Calculated properties

pyrochlore La2Ti2O7 by r2SCAN -> lowest Γ-point phonon frequency excluding acoustic modes (imaginary reported as negative) -96.55 1/cm
Co2HgCd (space group Fm-3m) by PBE (remark: not the ground state) -> lowest Γ-point phonon frequency excluding acoustic modes (imaginary reported as negative) 131.0 1/cm
MoP (space group P-6m2) by PBEsol -> lowest Γ-point phonon frequency excluding acoustic modes (imaginary reported as negative) 410.4 1/cm
NiPtCuAl (space group F-43m) by EAM (force field) -> lowest Γ-point phonon frequency excluding acoustic modes (imaginary reported as negative) 143.9 1/cm
Na2YBiSb (space group P4/nmm) by PET-OMat-S (machine-learned potential) -> lowest Γ-point phonon frequency excluding acoustic modes (imaginary reported as negative) -45.40 1/cm
MnPtNi2 (space group Cmmm) by PET-OMat-S (machine-learned potential) (remark: not the ground state) -> lowest Γ-point phonon frequency excluding acoustic modes (imaginary reported as negative) 95.18 1/cm
MoS2, free-standing 2D crystal, uniaxial Δa/a_0 = +0.75%, with a the shortest lattice vector by non-SCC DFTB+LJ (tight binding) -> lowest Γ-point phonon frequency excluding acoustic modes (imaginary reported as negative) 479.3 1/cm
AlNbO4 (space group P-4m2), pressurized to 10 GPa by PET-OMAD-S (machine-learned potential) -> lowest Γ-point phonon frequency excluding acoustic modes (imaginary reported as negative) -114.5 1/cm
In2O (space group Pn-3m) by PBE -> lowest Γ-point phonon frequency excluding acoustic modes (imaginary reported as negative) -86.83 1/cm
CsSnI2Br (space group P4/mmm), +2.4% equibiaxial strain in (001) by LDA -> lowest Γ-point phonon frequency excluding acoustic modes (imaginary reported as negative) -103.5 1/cm
HfTiZr2O8 (space group I-42m), +2.25% biaxial strain in the (001) plane, other dimensions held by r2SCAN -> lowest Γ-point phonon frequency excluding acoustic modes (imaginary reported as negative) 86.90 1/cm, ⟨ε_∞⟩ 5.174, directionally averaged long-wavelength refractive index 2.275, optical anisotropy Δn (n_e − n_o) -0.178
HgZnS2 (space group P3m1), uniaxial strain ε = -3% along [11-20] by SevenNet-l3i5 (machine-learned potential) -> lowest Γ-point phonon frequency excluding acoustic modes (imaginary reported as negative) 43.26 1/cm
Al5GaP6 (space group P31m), -0.8% equibiaxial strain in (0001) by PET-MAD-S 1.6 (machine-learned potential) -> lowest Γ-point phonon frequency excluding acoustic modes (imaginary reported as negative) 104.4 1/cm
Sr2TiZrS6 (space group P4/mmm) by MACE-MPA-0 (machine-learned potential) -> lowest Γ-point phonon frequency excluding acoustic modes (imaginary reported as negative) -132.7 1/cm
YSc2InN4 (space group P2/m) by PET-OMat-S (machine-learned potential) -> lowest Γ-point phonon frequency excluding acoustic modes (imaginary reported as negative) 111.0 1/cm
HfSiO4 (space group Cmmm) by PBEsol -> lowest Γ-point phonon frequency excluding acoustic modes (imaginary reported as negative) 141.8 1/cm, ⟨ε_∞⟩ 4.319, directionally averaged long-wavelength refractive index 2.078 [measured: HfSiO4 (phase not stated): electronic permittivity = 3.8]